Fe$_{7}$Co (space group I4/mmm) by MS0 -> net moment 2.41 μB per atom
Mn$_{4}$NiAuN$_{2}$ (space group P$\bar{6}$m2) by DFT-HSE06 -> net moment 1.65 μB per atom
CoPt2 (space group I4/mmm), (100) surface, 6.7 Å film by DFT-HSE06 -> net moment 0.94 μB per atom
CaRhCoP$_{2}$ (space group I$\bar{4}$m2) by DFT-r2SCAN -> net moment 0.21 μB per atom
Fe$_{2}$AlB$_{2}$(1 0 0) surface (space group P4/mbm), slab thickness = 8.3 Å by DFT-r2SCAN -> net moment 0.67 μB per atom
Ni2Cu (space group I41/amd), (001) surface, 15.7 Å film by DFT-PBEsol -> net moment 0.33 μB per atom
U$_{2}$BiN$_{2}$(1 0 1) surface (space group I4/mmm), slab thickness = 7.4 Å by DFT-PBEsol -> net moment 0.62 μB per atom
BaSrNiF6 (space group P3m1) by WC -> net moment 0.22 μB per atom
Mn$_{5}$Te$_{6}$ (space group R$\bar{3}$) by DFT (LDA) -> net moment 1.44 μB per atom
SrNiF$_{4}$, (010) slab, ~7 Å thick, indexed on the ordered crystal's axes by DFT-r2SCAN (remark: not the ground state) -> net moment 0.33 μB per atom
TiFeCoSn(1 1 0) surface (space group F$\bar{4}$3m), slab thickness = 6.3 Å by DFT (LDA) (remark: doubtful) -> net moment 0.25 μB per atom
Sc3CoZn2 (space group P4/mmm) by BEEF-vdW -> net moment 0.05 μB per atom
CsRbLiDyBr6 (space group Pmmm) by DFT-HSE06 -> net moment 0.50 μB per atom
VWSn (space group I4/mmm), (110) surface, 8.9 Å film by DFT-HSE06 -> net moment 0.48 μB per atom
FeCo$_{2}$ (space group C2/m) by DFT-r2SCAN -> net moment 2.16 μB per atom
CoCrAs$_{2}$ (space group Pmn2$_{1}$) by DFT (LDA) -> net moment 0.62 μB per atom
Mn$_{4}$Co$_{3}$Ni(1 0 0) surface (space group I4/mmm), slab thickness = 8.0 Å by DFT-HSE06 -> net moment 2.64 μB per atom
neptunium antimonide(0 0 1) surface (space group Fm$\bar{3}$m), slab thickness = 15.3 Å by DFT-PBEsol -> net moment 1.97 μB per atom
europium hydride bromide(1 0 0) surface (space group P4/nmm), slab thickness = 6.1 Å by HISS -> net moment 2.33 μB per atom
FePt$_{2}$(0 0 1) surface (space group I4/mmm), slab thickness = 11.3 Å by MS1 -> net moment 1.30 μB per atom
Hf$_{2}$VS$_{4}$Te$_{2}$ (space group C2/m), ultrathin sheet, 2-layer slab by r2SCAN+D3(BJ) -> net moment 0.17 μB per atom
Fe$_{3}$Pt$_{4}$Ni$_{2}$(1 0 0) surface (space group C2/m), slab thickness = 3.9 Å by DFT-HSE06 (remark: doubtful: the cells may be in different spin or electronic states, so their differences needn't come from the stated change) -> net moment 1.59 μB per atom
Rh$_{4}$CoAl$_{5}$(1 1 0) surface (space group P4/mmm), slab thickness = 8.3 Å by DFT (LDA) -> net moment 0.00 μB per atom
LaCr2P2 (space group I4/mmm), (101) surface, 7.1 Å film by DFT-r2SCAN -> net moment 1.26 μB per atom
Fe4Se3S3 (space group R32) by DFT (LDA) -> net moment 0.15 μB per atom
SmCo2B2 (space group #139) by DFT-PBEsol -> net moment 1.14 μB per atom
DyBiV$_{2}$O$_{8}$ (space group I$\bar{4}$m2) by r2SCAN+SOC -> net moment 0.41 μB per atom
scheelite-type potassium perruthenate(0 0 1) surface, slab thickness = 12.6 Å by DFT-HSE06 -> net moment 0.17 μB per atom
LiCe$_{2}$O$_{3}$H(1 0 0) surface (space group Immm), slab thickness = 5.2 Å by DFT-PBEsol -> net moment 0.25 μB per atom
Ta$_{2}$CrS$_{5}$Se (space group Cm), ultrathin sheet, 1-layer by HSE06+D3(BJ) -> net moment 0.22 μB per atom
RuCoNi$_{2}$(11$\bar{2}$0) surface (space group R$\bar{3}$m), slab thickness = 6.3 Å by DFT-PBEsol -> net moment 0.79 μB per atom
gadolinium disulfide(0 0 1) surface (space group P2$_{1}$/c), slab thickness = 11.6 Å by HISS -> net moment 2.33 μB per atom